Crystal & Space group & Theory & Result \\
\hline
Au16Cu15Mo & I4/mmm & r²SCAN & DOS within ~0.4 eV of E$_{F}$ 0.372 states/eV per atom \\
CaPd$_{4}$In$_{2}$ & P4$_{2}$/mnm & r²SCAN & cell length a 7.925 Å; c lattice constant 4.312 Å; crystallographic density D$_{x}$ 8.527 g/cc; average nearest-neighbor distance 2.747 Å; closest atom–atom distance 2.679 Å \\